DFT results

When monoclinic Ag2Zn5Ga5 [C2/m, monoclinic] is calculated with r²SCAN, the mean Bader charge (Ag) is -0.24 e, the mean Bader charge (Zn) is 0.10 e and the mean Bader charge (Ga) is 0.00 e.
When monoclinic Ca4NiCu [C2/c, monoclinic] is calculated with r²SCAN, the mean Bader charge (Ca) is 1.13 e, the mean Bader charge (Ni) is -2.15 e and the mean Bader charge (Cu) is -2.38 e.
When rhombohedral HgIn2NpI6 [R3, rhombohedral] is calculated with r2SCAN+U, the mean Bader charge (Hg) is -0.01 e, the mean Bader charge (In) is 0.68 e, the mean Bader charge (Np) is 1.92 e and the mean Bader charge (I) is -0.55 e.
We ran r²SCAN on Y3GaSn2 [Pnma] and found that its mean Bader charge (Y) is 1.51 e, its mean Bader charge (Ga) is -1.16 e and its mean Bader charge (Sn) is -1.69 e.
We ran r²SCAN on Ir2Zn5Ga [Immm] and found that its mean Bader charge (Ir) is -1.14 e, its mean Bader charge (Zn) is 0.33 e and its mean Bader charge (Ga) is 0.61 e.
When cubic HfTiFeCo [F-43m, cubic] is calculated with r²SCAN, the mean Bader charge (Hf) is 1.31 e, the mean Bader charge (Ti) is 1.28 e, the mean Bader charge (Fe) is -1.29 e and the mean Bader charge (Co) is -1.30 e.
When cubic MoCr22C6 [Fm-3m, cubic] is calculated with r²SCAN, the mean Bader charge (Mo) is 0.03 e, the mean Bader charge (Cr) is 0.46 e and the mean Bader charge (C) is -1.71 e.
We ran r²SCAN on cubic TiTaCrMn [F-43m, cubic] and found that its mean Bader charge (Ti) is 1.22 e, its mean Bader charge (Ta) is 0.17 e, its mean Bader charge (Cr) is -0.41 e and its mean Bader charge (Mn) is -0.98 e.
When LaZrNi2P2 [P-3m1] is calculated with r²SCAN, the mean Bader charge (La) is 1.48 e, the mean Bader charge (Zr) is 1.76 e, the mean Bader charge (Ni) is -0.45 e and the mean Bader charge (P) is -1.17 e.
We ran r²SCAN on tetragonal Rh2Ga [I4/mmm, tetragonal] and found that its mean Bader charge (Rh) is -0.34 e and its mean Bader charge (Ga) is 0.68 e.
We ran r2SCAN+U on tetragonal Ba2CaCu2MoO8 [P4/mmm, tetragonal] and found that its mean Bader charge (Ba) is 1.59 e, its mean Bader charge (Ca) is 1.58 e, its mean Bader charge (Cu) is 1.07 e, its mean Bader charge (Mo) is 2.86 e and its mean Bader charge (O) is -1.22 e.
We ran r²SCAN on monoclinic La4Ir2Sn3Ge2 [C2/m, monoclinic] and found that its mean Bader charge (La) is 1.41 e, its mean Bader charge (Ir) is -1.30 e, its mean Bader charge (Sn) is -0.79 e and its mean Bader charge (Ge) is -0.34 e.
When monoclinic Ca8PtSn2 [C2/m, monoclinic] is calculated with r²SCAN, the mean Bader charge (Ca) is 1.20 e, the mean Bader charge (Pt) is -4.01 e and the mean Bader charge (Sn) is -2.79 e.
When tetragonal La2MgPt4Si3 [P-4m2, tetragonal] is calculated with r²SCAN, the mean Bader charge (La) is 1.63 e, the mean Bader charge (Mg) is 1.56 e, the mean Bader charge (Pt) is -1.62 e and the mean Bader charge (Si) is 0.56 e.
We ran r²SCAN on tetragonal ordered Zr0.75Ti0.25Au [P4mm, tetragonal] and found that its mean Bader charge (Zr) is 1.07 e, its mean Bader charge (Ti) is 1.02 e and its mean Bader charge (Au) is -1.06 e.
We ran r²SCAN on tetragonal LaMg2GaSi [I4mm, tetragonal] and found that its mean Bader charge (La) is 1.39 e, its mean Bader charge (Mg) is 1.46 e, its mean Bader charge (Ga) is -2.10 e and its mean Bader charge (Si) is -2.21 e.